crystal & symmetry & case & theory & remark & result \\
\hline
the gas-phase reaction AsF → As + F & - & - & ωB97M(2)//PBE0-D3(BJ) & - & BDE_298 406.6 kJ mol⁻¹ \\
N on O's site in amorphous In-Ga-Zn oxide (In:Ga:Zn = 3:2:1) & - & at an O site originally bonded to Ga at 1.88 Å, Ga at 1.89 Å, In at 2.25 Å, In at 2.29 Å & r²SCAN & a learned potential made the glass; not checked against measurements, and a related check on crystals missed; a single hole may be bound too weakly; one site in one model & Ec − ε(+/0) 0.61 eV; Ec − ε(0/-) 0.62 eV; ε(+/0) − Ev 0.69 eV; ε(0/-) − Ev 0.67 eV \\
tetragonal (P42/nmc) Hf0.5Zr0.5O2 with La on 18.8% of the cation sites and compensating vacancies on 4.69% of the O sites & - & stress-free, one quasi-random Hf13Zr13La6O61 cell & r²SCAN+rVV10 & not checked against measurements; the tetragonal cell is distorted, and is tetragonal only on average; nearer to cubic than to tetragonal & shortest pseudocubic lattice parameter 5.188 Å; intermediate pseudocubic lattice parameter 5.193 Å; longest edge of the pseudocubic cell 5.204 Å \\
amorphous SiO₂ with 4.1 OH/nm² & - & bis(cyclopentadienyl)cobalt adsorbed on a full inhibitor layer of bis(dimethylamino)dimethylsilane (bound by SiMe2(NMe2)2 + H* → SiC4H12N* + C2H7N; 2.1 per nm²), 1.45 nm² supercell & rev-vdW-DF2//r²SCAN+rVV10 & not checked against measurements; one patch of a glass that a learned potential made; the slab has a lower form & molecular ΔE_ads (negative for binding) -0.69 eV \\
amorphous InGaZnO4 & - & In atom (bonded to 6 O at 2.06 to 2.39 Å), defect-free, quenched sample 3 & r²SCAN & such values missed their lab check, which had only other elements; a learned potential made the glass & ¹¹⁵In NMR quadrupolar coupling parameter C_Q -258 MHz; electric field gradient asymmetry parameter 0.52 \\
HCl/a-HfO₂ at 6.7 HCl adsorbed per nm², with 6.7 OH per nm² before adsorption & - & 1.20 nm² surface cell & r²SCAN+rVV10 & a rebuilt layer, which a real surface needn't reach; one patch of a glass that a learned potential made & ⟨q_Bader⟩ before modification, lifted surface Hf bonded to 3 added Cl 2.74 e; mean Bader charge of lifted surface Hf bonded to 3 Cl from the added atoms, after modification 2.63 e; mean interatomic distance r(Hf–O) in the unmodified structure for back bonds that remain intact when surface Hf binds 3 added Cl and is lifted 2.046 Å; mean intact Hf–O back-bond length after modification for a raised surface Hf atom bound to 3 added Cl 2.070 Å \\
cubic Mo & Im3̄m, no. 229 & freestanding 0.47-nm-thick (100)-oriented thin film, 3 monolayers, 300 K, transport along [011] & PBEsol on rescaled r²SCAN geometries & not checked against measurements & width-normalised ballistic conductance for a chemical potential shift of -0.2 eV 9.63 G₀/nm; width-normalised ballistic conductance for a chemical potential shift of -0.1 eV 9.64 G₀/nm; width-normalised ballistic conductance for a chemical potential shift of +0.1 eV 10.3 G₀/nm; width-normalised ballistic conductance for a chemical potential shift of +0.2 eV 11.3 G₀/nm \\
a-InGaZnO (In:Ga:Zn = 2:3:1) & - & Ga atom (neighbours O at 1.83, 1.84 and 1.91 Å; nearest metal Zn at 3.12 Å; 1.85 Å from the defect) with the most spin in its sphere at an O vacancy (charge +1; the missing O was bonded to 2 Ga and 1 Zn; nearest metals Ga at 1.8 Å, Zn at 2.0 Å, In at 2.5 Å, Ga at 3.0 Å and Zn at 3.2 Å) & HSE06 on r²SCAN geometries & a learned potential made the glass; it may ionize in a larger cell; this form is never the stable one in HSE06 & spin-up minus spin-down s-electron count in the atomic PAW sphere 0.112 electrons; p contribution to the atom's net spin in its projector augmented-wave (PAW) sphere 0.096 electrons; l = 2 spin population in the atom's PAW augmentation sphere 0.009 electrons \\
insertion SiH₃N(CH₃)₂(g) + SiCl₂(g) → CH₃N(CH₃)SiH₂SiHCl₂(g) & - & - & r²SCAN-D4//ωB97X-D3(BJ) & - & reaction enthalpy ΔHr (298 K) -155.0 kJ mol⁻¹ \\
Si–Si bond oxidation in SiH₂(OH)-Si(OH)₃ (Si cluster model) by aqueous HO₂⁻ & - & stepwise oxidation mechanism, 3 additional explicit waters, etchant concentration 1 mol/L & DLPNO-CCSD(T)/CBS//B3LYP-D4 plus ωB97M-V/SMD solvation & this method missed its lab check & relative Gibbs energy of the pre-reactive complex (25 °C, separated reactants as zero) -18.5 kJ mol⁻¹; ΔG‡(TS1) vs. separated reactants (Si–O formation + H transfer, 25 °C) 12.7 kJ mol⁻¹; ΔGIM relative to the sum of the isolated reactants (adduct intermediate, T = 25 °C) -9.7 kJ mol⁻¹; G(TS2) − G(separated reactants) for Si–O bond making, Si–Si and O–O bond breaking and H transfer at 25 °C 11.6 kJ mol⁻¹; Gibbs free energy change from the separated reactants to the product complex at 25 °C -607.5 kJ mol⁻¹ \\
O₂Si≡Si• centre near the SiO₂/Si(110) interface & - & 1.4 Å into the amorphous SiO2 from interface 1, total charge 0, reaction: Si-H + H2O → Si-OH + H2 & RPBE + transition-state theory with a kT/h prefactor & one path at one site in one model; the products have a lower arrangement; not checked against measurements & log10(k_reverse [s⁻¹]) at 125 °C, incl. ZPE -5.7; log10(k_reverse [s⁻¹]) at 400 °C, incl. ZPE 2.2 \\
F_Si defect 3.0 Å beneath the Co/Si-terminated (100) surface of CoSi & - & structural relaxation displaces fluorine from the site & RPBE on rescaled rev-vdW-DF2 geometries & the same calculation in rev-vdW-DF2 missed its lab check on pure metals; the clean slab may be magnetic & incorporation energy of F in place of Si (F supplied by gaseous HF minus ½ H₂, displaced atom going to crystalline Si) 4.46 eV \\
epitaxial Ti strained to the in-plane lattice of W(100) & - & 2 monolayers & r²SCAN+rVV10 & the slab's magnetism may be an artefact & workfunction 3.27 eV; d_min(first layer–W_sub) 2.75 Å; Bader partial charge per atom in the first layer 0.78 e; magnitude of the Hirshfeld spin population N↑ − N↓ per atom in the top layer 0.00 μ_B; surface-layer d-band centre with respect to the Fermi level 1.20 eV \\
B-Nb₂O₅ & C2/c, no. 15 & P_O, 4e Wyckoff site, 2 Nb neighbours, mean distance 1.93 Å & HSE & a charge may not be stable; the host's gap is unsure; not checked against measurements & ε(4+/-) − Ev 3.43 eV; Ec − ε(4+/-) 0.74 eV \\
gas-phase reaction Al(N(CH3)2)2(MeCp) → Al(cyclo[C(CH2)CHCHCHCH])(N(CH3)2) + HN(CH3)2 & - & - & rev-vdW-DF2//PBE0-D3(BJ) & the same calculation in ωB97M-V missed its lab check on main-group barriers; the saddle lies below the separated products & activation enthalpy of an individual reaction step at 298 K 119.8 kJ mol⁻¹ \\
CHCHCHCCHCO(ads) → CCHCHCCHCO(ads) + H(ads) on the Ir(111) surface & - & - & optB88-vdW//rev-vdW-DF2 & the same calculation in rev-vdW-DF2 missed its lab check & reaction barrier measured from the adsorbed reactant 0.56 eV \\
GaP & F-43m & slip by 1/2[1-10] on (111), in the shuffle set, with 10×10²⁰ free electrons per cm³ & LDA on r²SCAN geometries & not checked against measurements & unstable stacking energy, atoms relaxed only perpendicular to the fault plane 1114 mJ/m² \\
4H-SiC & P6₃mc, no. 186 & F_C, quasi-cubic (k) C site, total magnetic moment 1 μB for q = 0 and 0 μB for q = -1, metastable configuration for q = -1 & DD-r²SCAN + one-dimensional multiphonon theory with HSE06 coupling & such values missed their lab check badly, and real capture can be far faster & direct multiphonon-emission cross section for conduction-band electron capture at 300 K, q = 0 1e-14 cm² \\
slab model of the monoclinic ZrO₂ (1̄11) surface (P21/c, free-standing, 6 cation layers) & - & 2 H₂O adsorbed on each surface per 44 Å² cell & PBEsol on r²SCAN+rVV10 geometries & not checked against measurements & E − E_ref (ref.: bulk monoclinic P21/c with isolated H₂O at 0 K) 38.5 meV per cation \\
neutral La atom interacting with a neutral Os atom in vacuum & - & pair energy minus the sum of the isolated-atom energies, lowest state found & scalar-relativistic CCSD(T) & not checked against measurements & interaction energy at a separation of 0.4 Å 8957.1 eV; interaction energy at a separation of 0.9 Å 517.9 eV; interaction energy at a separation of 1 Å 318.8 eV \\
vapor-phase ligand metathesis of WOF₄ with Si₂H₆ giving WH(O)F₃ and SiH₃SiH₂F & - & - & transition-state theory with Eckart tunneling on CCSD(T)//ωB97X-D3(BJ) (ωB97X-V for some structures) & not checked against measurements; its basis overbinds saddles with such heavy atoms, so the barrier is probably too low & common logarithm of the high-pressure limiting rate coefficient in cm³ molecule⁻¹ s⁻¹ at 100 °C -25.3; common logarithm of the high-pressure limiting rate coefficient in cm³ molecule⁻¹ s⁻¹ at 200 °C -23.0; common logarithm of the high-pressure limiting rate coefficient in cm³ molecule⁻¹ s⁻¹ at 300 °C -21.4; common logarithm of the high-pressure limiting rate coefficient in cm³ molecule⁻¹ s⁻¹ at 400 °C -20.2 \\
neutral Se atom interacting with a neutral Hg atom in vacuum & - & vs. Ecm, classical scattering on the repulsive part of V(r), lowest state found & scalar-relativistic CCSD(T) & not checked against measurements & σMT(E = 100 eV) 4.95 Å²; σMT(E = 300 eV) 3.25 Å²; σMT(E = 1000 eV) 1.87 Å²; σMT(E = 3000 eV) 1.02 Å² \\
gas-phase dissociative electron attachment e⁻ + FeCpH → FeCp + H⁻ & - & - & r²SCAN-D4//ωB97X-D3(BJ) & not checked against measurements; a ground state's spin is unsure & thermochemical threshold at 0 K 2.41 eV \\
an isolated pair of neutral Co and Ba atoms & - & lowest electronic state found & scalar-relativistic r²SCAN & - & energy of the next electron configuration found above the lowest at 0.3 Å separation 0.56 eV; energy of the next electron configuration found above the lowest at 0.45 Å separation 0.84 eV; energy of the next electron configuration found above the lowest at 0.5 Å separation 0.34 eV; energy of the next electron configuration found above the lowest at 0.6 Å separation 0.50 eV; energy of the next electron configuration found above the lowest at 0.7 Å separation 0.25 eV; energy of the next electron configuration found above the lowest at 0.8 Å separation 0.78 eV \\
OH-covered wurtzite CoO(0001) (5.7 bridging OH/nm²) as a model for the native oxide on Co & - & reaction O-H* + HfCl4 → O-HfCl3* + HCl at a full inhibitor layer of aniline (bound by aniline + OH* → C6H6N* + H2O; 3.6 per nm²), 1.40 nm² surface unit cell, gas-phase pressure of 10 Pa & transition-state theory on rev-vdW-DF2//r²SCAN+rVV10 & not checked against measurements; a higher saddle may lie on the way; from a constrained structure, not a true saddle; the rate leaves out the wait in a deeper state, so may be far too fast; this method nearly closes the oxide's gap; with estimated vibrations & activation energy for reaction out of the adsorbed state from the Arrhenius equation at 250 °C 1.00 eV; log k (base 10, k in s⁻¹) for the surface reaction from the adsorbed state at 250 °C 3.4; lg of the reactive collision probability at the surface at 250 °C 0.0 \\
α-Al₂O₃ & R3̄c, no. 167 & N_O, uncharged, spin moment 1 μB per defect, 1e20 defects per cm³ & HSE06 (partly with r²SCAN force constants) + T-matrix and Boltzmann transport & the same calculation in r2SCAN missed its lab check; leaves out scattering by the defect's spin or reorientation & mode-averaged phonon-defect scattering rate at 2 THz with only the interatomic force constants (IFCs) perturbed 0.035 ns⁻¹; mode-averaged phonon-defect scattering rate at 3 THz with only the interatomic force constants (IFCs) perturbed 0.21 ns⁻¹; mode-averaged phonon-defect scattering rate at 4 THz with only the interatomic force constants (IFCs) perturbed 0.79 ns⁻¹; mode-averaged phonon-defect scattering rate at 6 THz with only the interatomic force constants (IFCs) perturbed 7.0 ns⁻¹; mode-averaged phonon-defect scattering rate at 8 THz with only the interatomic force constants (IFCs) perturbed 23 ns⁻¹; mode-averaged phonon-defect scattering rate at 12 THz with only the interatomic force constants (IFCs) perturbed 53 ns⁻¹ \\
near-interfacial V_O defect with one H atom added, a-SiO₂ on a-InGaZnO₄, model #2 & - & in the amorphous InGaZnO₄, 2.3 Å away from interface 1 & HISS & one site in one model; shallow levels aren't counted; the passivant doesn't stay bonded at the defect; a nearby site is lower; a lower state of another sort isn't counted; includes a wider rearrangement of the stack & most stable charge state over the full EF range of the a-InGaZnO₄ bandgap 3 e \\
Ga₂O₃ (amorphous) & - & 72 Ga atoms, undefected host, quenched structure no. 1 & r²SCAN with semicore states & such values missed their lab check; a learned potential made the glass & all-site mean magnitude of C_Q (eQV_zz/h) for ⁷¹Ga 17.5 MHz; mean absolute value of C_Q (eQV_zz/h) for ⁷¹Ga in the 33 GaO4 units 18.4 MHz; mean absolute value of C_Q (eQV_zz/h) for ⁷¹Ga in the 34 GaO5 units 16.9 MHz; mean absolute value of C_Q (eQV_zz/h) for ⁷¹Ga in the 5 GaO6 units 15.2 MHz \\
gas-phase reaction S(OiPr)2 → SH(OiPr) + Me2CO & - & - & PBE0-D3(BJ) & not checked against measurements & ΔrH(298 K) 8.2 kJ mol⁻¹; reaction entropy ΔSr (298 K, 1 bar) 198 J/(mol K) \\
SiClI(ads) → SiCl(ads) + I(ads) on Ni-terminated δ-Ni₂Si(100) (axes b < a < c) & - & - & harmonic transition-state theory on rev-vdW-DF2 & this method missed its lab check on barriers; an adsorbate has partly split; the saddle has no imaginary mode on a rigid slab & log10 of the forward rate constant in s⁻¹ at 200 °C 8.1; log10 of the forward rate constant in s⁻¹ at 300 °C 8.9; log10 of the forward rate constant in s⁻¹ at 400 °C 9.5 \\
diamond cubic Si & Fd-3m & Au on Si's site, charge -1, no free-carrier scattering, 1e20 defects/cm³ & r²SCAN + T-matrix and Boltzmann transport & this method missed its lab check on dopants that give free carriers; rough, as its electronic state depends on the k-points; sensitive to a small gap between the defect's levels & average phonon-defect scattering rate at 1 THz 3.2 ns⁻¹; average phonon-defect scattering rate at 1.5 THz 77 ns⁻¹; average phonon-defect scattering rate at 2 THz 700 ns⁻¹; average phonon-defect scattering rate at 3 THz 210 ns⁻¹; average phonon-defect scattering rate at 4 THz 160 ns⁻¹; average phonon-defect scattering rate at 6 THz 130 ns⁻¹ \\
wurtzite GaN with Lu on 50% of the cation sites & - & stress-free, one quasi-random Ga24Lu24N48 cell & HSE & the same calculation in r2SCAN+rVV10 missed its lab check & εxx^∞ (x ⊥ c) 5.45; ε∞ (E ∥ c) 5.64 \\